Simulation summary

ScAl (Pm-3m) by DFT (r2SCAN) (remark: not checked against measurements) -> ballistic conductance per cross-sectional area of the bulk crystal for [10-1] transport at room temperature 0.387 ×10¹⁵ S/m²
cubic TaC (Fm-3m, cubic) by DFT (r2SCAN) (remark: not checked against measurements) -> ballistic conductance per cross-sectional area of the bulk crystal for [1-10] transport at room temperature 1.07 ×10¹⁵ S/m²
orthorhombic Cu3Al (Pmmn, orthorhombic), axes labelled so that a is shorter than b by RPBE on rescaled r2SCAN geometries (remark: not checked against measurements) -> ballistic conductance per cross-sectional area of the bulk crystal for [100] transport at room temperature 1.01 ×10¹⁵ S/m²
PtAl2 (Fm-3m) by RPBE on rescaled r2SCAN geometries (remark: not checked against measurements) -> ballistic conductance per cross-sectional area of the bulk crystal for [011] transport at room temperature 0.865 ×10¹⁵ S/m²
tetragonal Ru2Al3 (I4/mmm, tetragonal) by RPBE on rescaled r2SCAN geometries (remark: not checked against measurements) -> ballistic conductance per cross-sectional area of the bulk crystal for [100] transport at room temperature 0.478 ×10¹⁵ S/m²
trigonal Ta2N (P-3m1, trigonal) by RPBE on rescaled r2SCAN geometries (remark: not checked against measurements) -> ballistic conductance per cross-sectional area of the bulk crystal for [0001] transport at room temperature 0.893 ×10¹⁵ S/m²
orthorhombic PdSi (Pnma, orthorhombic) by RPBE on rescaled r2SCAN geometries (remark: not checked against measurements) -> ballistic conductance per cross-sectional area of the bulk crystal for [100] transport at room temperature 0.581 ×10¹⁵ S/m²
cubic ZrN (Fm-3m, cubic) by PBEsol + non-self-consistent spin-orbit coupling on rescaled r2SCAN geometries (remark: not checked against measurements) -> ballistic conductance per cross-sectional area of the bulk crystal for [10-1] transport at room temperature 1.14 ×10¹⁵ S/m²
HfN (Fm-3m) by DFT (r2SCAN) (remark: not checked against measurements) -> ballistic conductance per cross-sectional area of the bulk crystal for [110] transport at room temperature 1.15 ×10¹⁵ S/m²